Calculated properties

1. TlCdPuTe3 [Cmcm]: r²SCAN+rVV10 saturation magnetisation μ_0M_s 0.29 T
2. Mg3CuAl3Si2 [P-62m]: DFT-r2SCAN bandwidth of hyperbolic dispersion 0.00 eV, mean interband ε″ (800–2500 nm) 26
3. Cu2FeI4 [I-42m]: r²SCAN+U+rVV10 shifted to the HSE06 gap real part of the refractive index at 589 nm with the electric field perpendicular to c 2.34, index of refraction along c at a wavelength of 589 nm 2.39
4. Ca2Ni4AlGe3 [P-4m2]: DFT-r2SCAN volume 16 Å^3/atom
5. Co4PdPt5 [P4/mmm]: DFT-r2SCAN slope of ln(magnetic moment) vs. ln(volume) 0.30, bulk modulus (K) 229 GPa
6. Li2HgGeSe4 [I-42m]: r²SCAN+rVV10 m_e* in the ab plane 0.16 m_0, electron effective mass along c 0.23 m_0
7. Ba2AuGa3 [Fmmm]: DFT-r2SCAN avg. Bader charge (Ba) 1.26 e, avg. Bader charge (Au) -1.09 e, avg. Bader charge (Ga) -0.48 e
8. Pt6InAs [P4/mmm]: DFT-r2SCAN closest Pt–As contact distance 2.79 Å, Pt–Pt nearest-neighbor distance 2.79 Å, closest Pt–In contact distance 2.83 Å